With HSE06, we obtain for F on C's site next to Si on C's site in 4H-SiC [P63mc] (in its lowest form at each charge) (remark: not checked against measurements) a charge-state transition level (+/0) referenced to the VBM of 2.83 eV, a ∂(ε(+1/0) − E_VBM)/∂P of 12 meV/GPa and a pressure coefficient of the energy separation from the (+1/0) level up to the CBM of -10 meV/GPa.
With RPBE//rev-vdW-DF2, we obtain for Mo(acac)3 adsorbed on Mo(110) precovered with 6.8 NH per nm² (1.75 nm² cell, acac: acetylacetonate) (remark: the same calculation in rev-vdW-DF2 missed its lab check on clean surfaces) an adsorbate binding energy (negative = attractive) of 1.38 eV and a weakening of adsorption relative to the clean surface (positive if weaker) of 3.37 eV.
With r²SCAN+rVV10, we obtain for the reaction Ge-Se + H2 → Ge-H + H-Se of one molecule with one Ge-Se bond in amorphous GeSe2 network (in the final state of the reaction at Ge in 4-fold Se coordination, cleaving a typical 2.37 Å bond to Se that linked 2 Ge at an angle of 98°) (remark: a learned potential made the glass) a Bader charge on the attacked Ge atom of 1.06 e, a Bader charge on the leaving Se atom of -0.14 e, a q_Bader(attacking H of the molecule) of -0.26 e and a transferred-H Bader charge of -0.06 e.
Calculations on N_{O}-N_{O} in bixbyite In2O3 (charge +1, C2 symmetry, local vibrational mode: the only one, mainly a stretch of N-N) with r2SCAN (remark: its lab check passed, but had no case like this) yield a ¹⁴N → ¹⁵N isotope shift of the harmonic frequency with both defect N atoms substituted of -33.6 cm-1.
Calculations on the reaction Zr-O + H2S → Zr-SH + H-O of one molecule with one Zr-O bond in amorphous ZrO2 network (single 2.23 Å bond chosen for low E_TS, 6 O around the attacked Zr and 4 Zr around the leaving O, whose other bonds make 96°, 100° and 121° with this one) with PBE0-D3(BJ) on r²SCAN+rVV10 geometries (remark: barely checked against measurements; a learned potential made the glass; other bonds change too; probably about 0.2 eV too low, to judge by coupled cluster on molecules; the search is unsure in glasses with a metal; the attacked bond doesn't fully break) yield a relative TS energy ΔE_TS (w.r.t. the gas-phase reactant and guest-free glass) of 0.91 eV.
With r²SCAN ΔSCF on r²SCAN+rVV10 geometries, we obtain for an O atom (in ClMoO2; bonded to Mo, and to Ni of the surface; one of 2 alike) of the adsorbed product of the step MoO2Cl2 → MoO2Cl* + Cl* on bare Ni(111) surface (coverage 1.20 × 10¹⁴ cm⁻²) (remark: not checked against measurements; the product may have lower forms) a ΔBE(O 1s) vs. O bonded to Mo in MoO2Cl2(g) (adsorbate-free surface work function Φ added) of -3.44 eV, an O 1s BE shift, initial-state part (adsorbate-free surface WF added, reference: O bonded to Mo in gas-phase MoO2Cl2) of -0.49 eV and an O 1s BE shift due to final-state effects, referenced to O bound to Mo in MoO2Cl2 vapor (WF of the adsorbate-free surface added to the BE) of -2.95 eV.
Calculations on aqueous Si–Si bond cleavage in Si(SiH3)2(OH)-SiH3 (a cluster model of silicon) by H2O with the assistance of NH3 (1 M etchant, +3 explicit H2O, direct reaction, no adduct formed) with ωB97M-V/C-PCM//B3LYP-D4 (remark: this method missed its lab check) yield a maximum Gibbs energy rise from the reactants or any minimum to a later transition state at 25 °C of 64.9 kJ/mol and a log10(k_Eyring/s⁻¹) per bond at 25 °C with 1 mol/L etchant of 1.4.
Calculations on a Ga atom (bonded to 4 O; to 5 O without the defect; 2.31 Å from the defect) at an O vacancy with one H 2.2 Å away (charge -1; as H on metal; the missing O was bonded to 1 Ga and 3 Zn; the metals nearest to the vacant site are Zn at 1.5 Å, Zn at 1.9 Å, Zn at 2.1 Å, Ga at 2.3 Å and Ga at 3.4 Å) in amorphous GaZnO_x (Ga/Zn = 1/1) with HSE06 on r²SCAN geometries (remark: such values missed their lab check; a learned potential made the glass; the structure isn't a minimum in HSE06; metals trap two of the electrons) yield a ⁷¹Ga NMR quadrupolar coupling parameter C_Q of 30.8 MHz.